{"compound": "Ga on Al's site near the interface of Al2O3 on Al0.25Ga0.75N(0001)", "system": "4.8 Å into the amorphous Al2O3 from interface 2, the N face, (000-1), of Al0.25Ga0.75N against Al2O3, at a site bonded to 5 O, Fermi level at the VBM of Al0.25Ga0.75N, against α-Ga and fcc Al", "method": "HSE", "remark": "one site in one model; a hybrid's energy for a metal is a doubtful reference; not checked against measurements", "defect formation energy E_f for q = 0 [eV]": 3.16}
{"compound": "Si(111), with one Cl on each top Si atom", "system": "surface Si atom (bonded to 3 Si, and to F of the adsorbate; 2.1 Å below the adsorbate-free surface's top heavy atom) beside reacted ClF3 (split into Cl (on Si), 2 × F (on Si) and Cl2FSi (with Cl2Si from the slab, with no bond to the surface)), coverage 0.87 per nm²", "method": "r2SCAN+rVV10", "remark": "other products may be lower", "length of the shortest silicon–silicon bond [Å]": 2.32, "length of the longest silicon–silicon bond [Å]": 2.35, "length of the Si-F bond to the adsorbed species [Å]": 1.60}
{"compound": "an O vacancy near the interface of orthorhombic HfO2(100) on amorphous SiO2", "system": "0.3 Å into the orthorhombic HfO2 from interface 1", "method": "r²SCAN", "remark": "one site in one model; a metastable level in HSE06; includes a wider rearrangement of the stack; the same calculation in HSE06 missed its lab check", "defect charge transition energy (+2/+1) above the valence band edge of orthorhombic HfO2 [eV]": 3.72, "defect charge transition energy (+1/0) above the valence band edge of orthorhombic HfO2 [eV]": 2.17}
{"compound": "H2O2/HF oxidation of the Ge-Ge bond in Ge(GeH3)2(OH)-GeH3, a cluster model of germanium, in water", "system": "cluster + 3 explicit waters, 1 mol dm⁻³ etchant as a preassociated complex, competing non-lowest path, single-step oxidation", "method": "ωB97M-V/C-PCM//B3LYP-D4", "remark": "this method missed its lab check; probably too high, as this functional overestimates saddles with a long O-O bond; ωB97M-V's barriers for Ge and SiGe are far above those from measured etch rates", "ΔG‡ at 25 °C (maximum rise in G from the reactants or any prior minimum) [kJ/mol]": 153.1}
{"compound": "monoclinic ZrO2", "space_group": "P21/c", "system": "Cr on Zr's site, charge 0, spin 1, about C1 symmetry, nucleus: O with 1 Cr at 1.79 Å and 2 Zr at 2.25 to 2.27 Å, 1.79 Å from the atom with the most spin", "method": "DD-PBE0 on HSE06 geometries", "¹⁷O hyperfine coupling (A_xx + A_yy + A_zz)/3 [MHz]": 5.71, "anisotropic part b of the ¹⁷O hyperfine interaction (A∥ = a_iso + 2b) [MHz]": -7.22, "¹⁷O C_Q [MHz]": 3.43, "∫(ρ↑ − ρ↓) dV over the atom's Voronoi cell [electrons]": -0.054}
{"compound": "the reaction Ni(iPr-dad)2(g) + 1/2 [Al(N(CH3)2)3]2(g) → NiAl(s) + 2 iPr-dad(g) + 3/2 HN(CH3)2(g) + 3/2 CH3NCH2(g)", "system": "iPr-dad: 1,4-diisopropyl-1,4-diazabutadiene", "method": "rev-vdW-DF2", "remark": "this method missed its lab check, putting depositions too far uphill", "reaction energy without zero-point or thermal corrections [eV]": 2.99, "free energy change of the reaction at 200 °C, 1 bar of each gas [eV]": -0.38, "free energy change of the reaction at 300 °C, 1 bar of each gas [eV]": -1.03, "free energy change of the reaction at 400 °C, 1 bar of each gas [eV]": -1.67}
{"compound": "α-cristobalite SiO2(101) with 4.9 single silanols per nm²", "system": "O atom (in C12H14O3Y; bonded to O and C; one of 2 alike) of the adsorbed product of the step O-Y(MeCp)2* + O3 → O-Y(MeCp)(MeCpO3)* (earlier: Y(MeCp)3 binds at O-H and loses MeCp as MeCpH), coverage 0.61 per nm²", "method": "r2SCAN on r2SCAN+rVV10 geometries", "remark": "the product may have lower forms", "Bader charge on O in the ground state [e]": -0.51, "range of initial-state O 1s core-level shifts among like atoms (max − min) [eV]": 0.11}
{"compound": "corundum (aluminum(III) oxide)", "system": "complex of a substitutional Ga impurity at the Al site and a substitutional Y impurity at the Al site, charge -1, spin 1/2, about C1 symmetry, nucleus: Ga with 4 O at 1.88 to 2.23 Å, part of the defect and with the most spin", "method": "HSE", "remark": "this charge is never the stable one; the sign means little, as η is near 1", "C_Q(⁶⁹Ga) [MHz]": 29.0, "η_Q": 0.95}
{"compound": "amorphous gallium zinc oxide with an atomic Ga:Zn ratio of 1:2", "system": "O atom (bonded to 2 Ga and 1 Zn; 3.06 Å from the defect) at an O vacancy (charge 0; the missing O was bonded to 1 Ga and 3 Zn; nearest metals Zn at 1.5 Å, Ga at 1.7 Å, Zn at 2.2 Å, Zn at 2.2 Å and Zn at 3.3 Å)", "method": "r²SCAN", "remark": "such values missed their lab check; a learned potential made the glass", "¹⁷O quadrupolar coupling constant C_Q [MHz]": 3.92, "asymmetry parameter η of the electric field gradient tensor": 0.21}
{"compound": "a 6-atom Ni cluster on bare TiC(100)", "system": "lowest flat-lying form", "method": "r2SCAN+rVV10", "smallest Ni-Ni separation within the cluster [Å]": 2.30, "closest contact with a surface C atom [Å]": 1.85, "Bader net charge on the supported cluster (positive = electron-deficient) [e]": 0.10, "Hirshfeld-partitioned net spin moment on the supported cluster [μ_B]": 4.2, "cluster–substrate binding energy excluding the relaxation of the detached cluster (positive = bound) [eV]": 12.79}
{"compound": "hexagonal lanthanum sesquioxide", "space_group": "P-3m1", "system": "substitutional Co impurity at the La site, charge +1, spin 5/2, about C3v symmetry, nucleus: La with 7 O at 2.34 to 2.82 Å, 5.34 Å from the atom with the most spin", "method": "PBEsol on HSE06 geometries", "remark": "hardly checked against measurements for such a metal; the isotropic part lacks core polarization", "¹³⁹La Fermi contact hyperfine coupling [MHz]": -0.20, "anisotropic ¹³⁹La hyperfine coupling constant b (A∥ = a + 2b) [MHz]": 0.17}
{"compound": "GaN with Si3N4 films on its polar faces", "system": "N atom (bonded to 3 Si at 1.71 to 1.76 Å; 3.6 Å from the defect's centre; 5.3 Å into the amorphous Si3N4 from the interface at the N face (000-1) of GaN) at an N vacancy (charge -1; 3.7 Å into the amorphous Si3N4 from the interface at the Ga face (0001) of GaN) in a stack", "method": "HSE06 ΔSCF", "remark": "atoms' shifts narrowly missed their lab check; one small model of the interface; includes a wider rearrangement of the stack; atoms move off their sites; a lower structure may be missing", "ΔBE (N 1s, same atom, with defect minus without) [eV]": -0.46}
{"compound": "H-decorated V_O near the interface between SiO2 and the polar GaN surfaces", "system": "2.5 Å into amorphous SiO2 from interface 1 (Ga face, (0001), of GaN)", "method": "HISS", "remark": "one site in one model; shallow levels aren't counted; the passivant doesn't stay bonded at the defect; the defect moves or rebonds away from this site", "lowest-energy charge state with the Fermi level at the GaN valence band edge [e]": 3, "most stable defect charge when the Fermi energy is at the bottom of the GaN conduction band [e]": -1}
{"compound": "reaction SiHC(CH3)(NCH3)2* → Me-amd* + SiH* on Ni(111)", "system": "Me-amd: N,N'-dimethylacetamidinate", "method": "rev-vdW-DF2", "remark": "not checked against measurements", "energy of reaction with all species adsorbed separately [eV]": -1.52}
{"compound": "tetragonal titanium trialuminide (Al3Ti)", "space_group": "I4/mmm", "system": "complex of a N interstitial defect and a vacancy on the Ti sublattice, TiAl3 prototype, Pearson symbol tI8", "method": "RPBE", "remark": "not checked against measurements", "formation energy relative to the most stable N site in the extreme Al-rich limit, where a native defect has zero formation energy [eV]": 0.34, "formation energy relative to the most stable N site in the extreme Ti-rich limit, where a native defect has zero formation energy [eV]": 2.14, "relative formation energy of N (most stable site = 0) at chemical potentials midway between the two limits [eV]": 1.24}
{"compound": "aqueous reaction H3PO4 + Al(OH)2(NHAlF2(H2O))(H2O) → P(O)(OH)2(OAlF2(H2O)) + Al(OH)2(NH2)(H2O)", "system": "in pure water, 1 M undissociated molecules, continuum solvation only", "method": "ωB97M-V/C-PCM//B3LYP-D4", "remark": "checked against only a few measurements", "reaction free energy at 25 °C [kJ/mol]": -61.5}
{"compound": "[Y(SO4)2(H2O)7]⁻ in aqueous solution", "system": "capped square antiprismatic, singlet, ligand bound by 2 sulfuryl O; ligand, in any protonation state: sulfate", "method": "ωB97M-V/SMD//B3LYP-D4 with no outer waters", "IAO net charge q(Y) [e]": 1.38, "mean intrinsic atomic orbital (IAO) charge per SO4 ligand [e]": -1.56, "IAO group charge averaged over the water ligands [e]": 0.11, "most positive IAO partial charge among the hydrogen atoms [e]": 0.426}
{"compound": "reaction [Ru(C10H12N2O8)(H2O)]⁻(aq) ⇌ [Ru(C10H12N2O8)(OH)]²⁻(aq) + H⁺(aq)", "system": "ligand, in any protonation state: ethylenediaminetetraacetate", "method": "ωB97M-V/C-PCM//B3LYP-D4 with no outer waters and a literature proton hydration energy", "remark": "the same calculation in ωB97M-V/SMD missed its lab check", "acid dissociation constant (pKa) at 25 °C": 10.7}
{"compound": "SiF3-C6H5 cluster (modelling a low-k film, as deposited or after a plasma) undergoing Si-C bond cleavage by HF in water", "system": "associative pathway, 3 additional explicit waters, etchant concentration 1 mol/L", "method": "r2SCAN-D4/SMD//B3LYP-D4", "remark": "this method missed its lab check", "ΔG‡ at 25 °C (maximum rise in G from the reactants or any prior minimum) [kJ/mol]": 93.3, "log10 of the per-bond transition state theory rate in s⁻¹ at 25 °C in 1 M etchant": -3.6}
{"compound": "indium monophosphide (InP)", "system": "complex of a substitutional Mg impurity at the In site and a P antisite on the In site, charge 0, spin 1/2, about C1 symmetry, nucleus: P with 1 P at 2.27 Å and 3 In at 2.61 to 2.68 Å, 4.0 Å from the atom with the most spin", "method": "HSE", "remark": "the isotropic part lacks core polarization", "³¹P isotropic hyperfine interaction a_iso [MHz]": 78.4, "dipolar ³¹P hyperfine coupling T (A∥ = A_iso + 2T) [MHz]": 16.5}
{"compound": "inward N diffusion at stepped Ru(10-15)", "system": "adsorbed nitrogen at 4.9 atoms per nm² (5 per cell), only the most loosely bound atom below the surface, moving from its most favorable site at most 2.15 Å deep to the most favorable one between 2.15 and 4.3 Å deep", "method": "r2SCAN+rVV10 on rescaled rev-vdW-DF2 geometries", "remark": "not checked against measurements; not the effective barrier, as the route passes a lower minimum that would trap the atom", "E_TS − E_IS without zero-point energy [eV]": 2.48}
{"compound": "2H-tungsten(IV) sulfide", "system": "substitutional C impurity at the S site, 2H polytype, at the measured lattice, charge -1, C3v symmetry, local vibrational mode: the 2nd highest of 2", "method": "HSE", "harmonic vibrational wavenumber [cm⁻¹]": 627}
{"compound": "trigonal divanadium nitride (V2N)", "space_group": "P-31m", "system": "osmium impurity atoms dissolved, chemical potentials bounded by the elemental phases or spontaneous vacancy formation, competing compounds not considered", "method": "RPBE on r2SCAN geometries", "remark": "not checked against measurements", "V-rich equilibrium activation enthalpy of interstitial diffusion, with its most stable site as the zero of energy [eV]": 5.07, "N-rich equilibrium activation enthalpy of interstitial diffusion, with its most stable site as the zero of energy [eV]": 6.34}
{"compound": "F interstitial near the amorphous Al2O3/amorphous InGaZn4O7 interface", "system": "3.7 Å into the amorphous Al2O3 from interface 1, bonded to 1 Al at charge +1, bonded to 2 Al at charge -1, Fermi level at the VBM of amorphous InGaZn4O7, against F2 molecules", "method": "HISS", "remark": "one site in one model; includes a wider rearrangement of the stack; the defect moves or rebonds away from this site; its depth differs with its charge; not checked against measurements", "defect formation energy E_f for q = +1 [eV]": -2.81}